DFT results

Within r2SCAN+rVV10, zirconium tantalum germanium tellurium oxide glass (Ta/(Zr+Ta+Ge+Te) = 0.3, Ge/(Zr+Ta+Ge+Te) = 0.22, Te/(Zr+Ta+Ge+Te) = 0.12) (remark: a learned potential made the glass) is found to have an average Ge Born effective charge Z* of 3.86 e, an average O Born effective charge Z* of -2.29 e, an average Ta Born effective charge Z* of 5.69 e, an average Te Born effective charge Z* of 4.18 e and an average Zr Born effective charge Z* of 5.20 e.